Computed values

formula; symmetry; system; method; result; measured
MgCd7Se3Te5; Cm; Sb substituting for Se (site 1 of 2), 1 in 6; r²SCAN; "lattice constant a 14.92 Å; lattice constant b 8.951 Å; lattice constant c 7.856 Å; mean distance from the doped site to its 4 nearest neighbours 2.783 Å; change in volume per atom 1.099 %"; -
Hf2TiInN; P4/mmm; -; r²SCAN; "lattice constant a 4.523 Å; lattice constant c 4.063 Å"; -
full-Heusler Ba2AuSb; -; -; HSE06; "lattice constant a 8.276 Å; density 6.953 g/cm³; mean distance to the nearest neighbour 3.584 Å; shortest distance between two atoms 3.584 Å"; -
Cu3Si; C2/m; Zn substituting for Si, 1 in 8; r²SCAN; "lattice constant a 5.096 Å; lattice constant b 5.088 Å; lattice constant c 7.610 Å; mean distance from the doped site to its 12 nearest neighbours 2.574 Å; change in volume per atom 0.175 %"; -
WMo2Al8; C2/m; -; r²SCAN; "lattice constant a 9.154 Å; lattice constant b 3.638 Å; lattice constant c 10.03 Å; density 5.993 g/cm³; mean distance to the nearest neighbour 2.621 Å; β of the conventional cell 101.0 °"; -
In2Al2P3As; Cm; tin dopant on an arsenic site, 1 in 4; r²SCAN; "lattice constant a 13.66 Å; lattice constant b 4.013 Å; lattice constant c 7.089 Å; mean distance from the doped site to its 4 nearest neighbours 2.678 Å; change in volume per atom 1.358 %"; -
ScSbSe2Te; Cm; -; HSE06+D3; "lattice constant a 21.14 Å; lattice constant b 3.967 Å; lattice constant c 10.91 Å; density 5.444 g/cm³; mean distance to the nearest neighbour 2.736 Å; β of the conventional cell 115.2 °"; -
Te2As2S; -; antimony dopant on a tellurium site (site 1 of 2) in a sheet, 1 in 12; PBEsol; "lattice constant a 5.672 Å; lattice constant b 6.768 Å; height between the outermost atoms 5.853 Å; mean distance from the doped site to its 2 nearest neighbours 2.744 Å; change in area per atom -1.545 %"; -
2H-BaNiO3; P63/mmc; Br substituting for O, 8.33% Br; HSE06; "lattice constant a 5.821 Å; lattice constant c 4.957 Å; mean distance from the doped site to its 2 nearest neighbours 2.607 Å; change in volume per atom 10.35 %"; -
Mo3Al2C; P4132; -; r²SCAN; "lattice constant a 6.853 Å; density 7.303 g/cm³; mean distance to the nearest neighbour 2.284 Å; shortest distance between two atoms 2.150 Å"; a = 6.862 Å (β-Mn type, polycrystal, powder x-ray diffraction)
GaAl6P2As5; R3m; tin dopant on an aluminum site (site 6 of 6), 1 in 18; r²SCAN; "lattice constant a 4.001 Å; lattice constant c 68.03 Å; mean distance from the doped site to its 4 nearest neighbours 2.626 Å; change in volume per atom 1.334 %"; -
Nb8RuAl3C4; Imm2; -; r²SCAN; "lattice constant a 3.119 Å; lattice constant b 27.60 Å; lattice constant c 5.364 Å"; -
Ho2CN2O2; P-3m1; -; PBEsol; "lattice constant a 3.683 Å; lattice constant c 8.093 Å"; -
CaRu2C2; I4/mmm; -; r²SCAN; "lattice constant a 3.789 Å; lattice constant c 9.921 Å; density 6.206 g/cm³; mean distance to the nearest neighbour 2.264 Å; shortest distance between two atoms 2.050 Å"; -
Ni6In2N; Fm-3m; -; r²SCAN; "lattice constant a 7.532 Å; density 9.263 g/cm³; mean distance to the nearest neighbour 2.063 Å; shortest distance between two atoms 1.892 Å"; -
La2Pd2Ge; P4/mbm; -; r²SCAN; "lattice constant a 7.646 Å; lattice constant c 4.017 Å; density 7.966 g/cm³; mean distance to the nearest neighbour 2.846 Å; shortest distance between two atoms 2.742 Å"; -